r²SCAN+rVV10 with HSE06 band edges predicts that cubic Rh₂P (111) on top of trigonal ZrSe₂ (0001) (remark: this method failed a lab check: a barrier's change between two metals on one substrate) has a Schottky barrier Φ_n of 0.14 eV and a Schottky barrier Φ_p of 0.71 eV.
hybrid DFT (HSE06) predicts that Be_Ga substitutional defect at the interface between Pd(001) and GaAs(001) (1.56×10¹⁴/cm²) (remark: a nearly equal site gives another shift; the reference site may not be converged; a lone dopant may differ; an idealized interface; the same calculation in r2SCAN failed its lab check on Si and Ge) has an interface segregation energy with respect to a bulk-like site in GaAs of -0.62 eV.
r²SCAN+rVV10 predicts that cubic TbAs (100)/tetragonal LaOBr (001) has a shortest interatomic distance across the interface of 2.95 Å and an interface dipole Δ of 0.15 eV.
r²SCAN+rVV10 with HSE06 band edges gives I41/amd Mg2NF(001) on C2/m BiS2(10-1) a VBO (Mg₂NF − BiS₂) of 0.26 eV.
r²SCAN+rVV10 predicts that Li (110) on an AlN (11−20) substrate (remark: this method failed its lab check) has a work of separation W_sep of 1.52 J m-2, a work of adhesion (capped at twice the metal surface energy) of 1.10 J m-2 and a wetting angle of 0 degrees.
DFT (r2SCAN) gives amorphous Zr0.7Ti0.3O2 on GaP (remark: a learned potential made the glass; this method failed its lab check) a mass density of the insulator of 4.862 g/cm³ and a high-frequency dielectric constant of the insulator of 4.776.
r²SCAN+rVV10 with HSE06 band edges predicts that P6322 BaAl2O4(0001) on I4/mmm OsAl2(101) has a VBO (BaAl₂O₄ − OsAl₂) of -3.88 eV and a CBO (BaAl₂O₄ − OsAl₂) of 0.72 eV.
r²SCAN with hybrid band edges gives a film of amorphous HfN₀.₅₂O₁.₂₂ on monolayer WSe₂ (remark: a learned potential made the glass; this method failed its lab check) a conduction band offset (HfN0.52O1.22 relative to WSe2) of 1.164 eV and a valence band offset (barrier for holes) of 1.382 eV.
HSE06+SOC predicts that the GaP0.125As0.875–Ga0.0625Al0.9375As heterointerface, pseudomorphic on Ga0.0625Al0.9375As(001) has a CBO (Ga0.0625Al0.9375As − GaP0.125As0.875) of 0.091 eV, a VBO (GaP0.125As0.875 − Ga0.0625Al0.9375As) of 0.533 eV, a theoretical band gap E_g of GaP0.125As0.875 of 1.365 eV and a theoretical band gap E_g of Ga0.0625Al0.9375As of 1.990 eV.
r²SCAN+rVV10 with HSE06 band edges predicts that orthorhombic ScAlN₂ (010) [wurtzite (10-10)]/orthorhombic MgSiN₂ (100) has a VBO (ScAlN₂ − MgSiN₂) of -0.03 eV and a CBO (ScAlN₂ − MgSiN₂) of -1.41 eV.
r²SCAN+rVV10 with HSE06 band edges predicts that hexagonal MoS₂ (0001)/trigonal ZrS₂ (0001) has a VBO (MoS₂ − ZrS₂) of 1.04 eV and a CBO (MoS₂ − ZrS₂) of 0.81 eV.
r²SCAN+rVV10 with HSE06 band edges gives hexagonal MoSe₂ (0001)/monoclinic Al₂O₃ (100) a VBO (MoSe₂ − Al₂O₃) of 2.48 eV and a CBO (MoSe₂ − Al₂O₃) of -2.76 eV.
r²SCAN+rVV10 gives CuAu (101) on a Pt₂Si (101) substrate a work of separation W_sep of 2.44 J m-2, a work of adhesion (capped at twice the metal surface energy) of 2.44 J m-2 and an equilibrium interfacial distance d_0 of 2.14 Å.
r²SCAN+rVV10 predicts that cubic ZrC (100)/cubic Sr₃BiN (100) (remark: this method failed a lab check: work of separation) has a work of separation W_sep of 1.01 J m-2.
HSE06+SOC predicts that the In₀.₄₃₇₅Ga₀.₅₆₂₅As₀.₈₁₂₅P₀.₁₈₇₅–MgSe heterointerface, pseudomorphic on InP(110) (remark: this method failed a lab check: barrier for electrons) has a CBO (MgSe − In₀.₄₃₇₅Ga₀.₅₆₂₅As₀.₈₁₂₅P₀.₁₈₇₅) of 0.967 eV.
r²SCAN+rVV10 gives In(101) on Al2O3(11−20) (corundum structure) an equilibrium interfacial distance d_0 of 2.36 Å.
r²SCAN+rVV10 predicts that cubic ZrO₂ (110)/cubic Ni (110) (remark: this method missed its lab check) has a high-frequency relative permittivity ε_∞ of the film normal to the interface of 5.33.
DFT (r2SCAN) gives As in place of Si at the interface of WSi2(110) on Si(001) (0.56×10¹⁴ per cm²) (remark: a nearly equal site gives another shift; an idealized interface; this method failed its lab check) a ΔSBH for electrons (doped − undoped) of -0.09 eV.
r²SCAN+rVV10 predicts that BiS₂ in bilayer form has an ideal work of separation of 0.373 J m-2, a k_s of 19.8 GPa/nm and a van der Waals gap (nucleus to nucleus) of 1.800 Å.
r²SCAN+rVV10 with HSE06 band edges gives orthorhombic InGaN₂ (010) [wurtzite (10-10)]/4H SiC (11-20) a VBO (InGaN₂ − SiC) of -0.01 eV and a CBO (InGaN₂ − SiC) of -1.56 eV.
DFT (r2SCAN) predicts that Ba on an AlN (0001) substrate has an interfacial energy of 1.50 J m-2.
r²SCAN+rVV10 predicts that hexagonal Hf (0001)/tetragonal ZnGa₂Se₄ (100) (remark: this method failed a lab check: work of separation) has a work of separation W_sep of 2.14 J m-2.
r²SCAN with HSE06 band edges gives La2Ni3 on H-terminated diamond(001) (remark: this method failed its lab check) a Schottky barrier Φ_n of 3.09 eV and a Schottky barrier Φ_p of 2.21 eV.
r²SCAN+rVV10 predicts that orthorhombic BaGeO₃ (001)/tetragonal CdSnAs₂ (110) has a work of separation W_sep of 0.43 J m-2, a shortest interatomic distance across the interface of 2.11 Å and an interface dipole Δ of -1.58 eV.
DFT (r2SCAN) predicts that amorphous Al₂O₃ with a NbV overlayer (remark: a learned potential made the glass; this method failed a lab check: effective work function on HfO₂) has a metal gate effective work function of 3.717 eV.
r²SCAN+rVV10 gives Pb (001) on a C49-structured TiSi₂ (010) substrate a work of separation W_sep of 1.09 J m-2, a work of adhesion (capped at twice the metal surface energy) of 0.93 J m-2, a wetting angle of 0 degrees and an equilibrium interfacial distance d_0 of 2.37 Å.
r²SCAN+rVV10 predicts that Pm-3m PrHg(110) on P42/mnm MnF2(100) (remark: this method failed a lab check: work of separation) has a work of separation W_sep of 1.14 J m-2.
r²SCAN+rVV10 gives cubic NdMg₂ (111)/tetragonal ZrO₂ (101) a shortest interatomic distance across the interface of 2.04 Å and an interface dipole Δ of 0.24 eV.
r²SCAN+rVV10 with HSE06 band edges predicts that trigonal Te (10-10)/cubic VFeSb (100) has a VBO (Te − VFeSb) of 0.91 eV and a CBO (Te − VFeSb) of -0.12 eV.
r²SCAN with HSE06 band edges gives TiSb₂ on a 4H-SiC (0001) substrate (remark: this method failed its lab check) a Schottky barrier Φ_n of 1.25 eV and a Schottky barrier Φ_p of 1.89 eV.
r²SCAN+rVV10 predicts that hexagonal Ti₃Se₄ (11-20)/hexagonal AuSn (10-10) has a work of separation W_sep of 0.70 J m-2, a shortest interatomic distance across the interface of 2.68 Å and a work function of Ti₃Se₄ minus that of AuSn of 0.12 eV.
HSE06+SOC predicts that the AlSb₀.₈₇₅As₀.₁₂₅–Ga₀.₈₇₅Al₀.₁₂₅Sb heterointerface, pseudomorphic on GaSb(001) has a CBO (Ga0.875Al0.125Sb − AlSb0.875As0.125) of -0.338 eV, a VBO (AlSb0.875As0.125 − Ga0.875Al0.125Sb) of -0.454 eV, a theoretical band gap E_g of AlSb0.875As0.125 of 1.508 eV and a theoretical band gap E_g of Ga0.875Al0.125Sb of 0.716 eV.